DFT results

| Compound | System | Functional | Remark | Peak cross-section of the O K-edge absorption (1st of 3 peaks) [Mb] | Peak cross-section of the O K-edge absorption (2nd of 3 peaks) [Mb] | Peak cross-section of the O K-edge absorption (3rd of 3 peaks) [Mb] |
|---|---|---|---|---|---|---|
| amorphous form of InGaZnO4 | O atom (neighbours Ga at 1.85 Å (which has 4 O), Zn at 1.96 Å (4 O), Zn at 2.03 Å (4 O), In at 2.35 Å (6 O)), undefected host, quenched structure no. 3, broadening width 1 eV, energies corrected to reproduce the experimental peak in ZnO | LAK with a full core hole on r²SCAN geometries | not checked against measurements; a learned potential made the glass | 1.01 | 1.12 | 0.33 |